Calculations on Be2PdO4 (Cmmm) with SCAN+rVV10 yield a conduction-band effective mass of 0.64 m_e.

Calculations on LaLiOSe (P4/nmm) with LDA yield a conduction-band effective mass of 0.47 m_e.

With r2SCAN+D3(BJ), we obtain for MgSnCl6 (No. 148) a conduction-band effective mass of 0.78 m_e.

Calculations on Ba2HfPtO6 (No. 225) with r2SCAN+D3(BJ)-ATM (remark: doubtful) yield a conduction-band effective mass of 0.47 m_e.